## CuKO2 (100) [Cmcm, #63], thickness t = 8.9 Å
HSE results
electron affinity: 2.40 eV

## ZrTiO4 [P-421m], (100) surface, 9.4 Å film
DFT-LDA results
electron affinity: 4.84 eV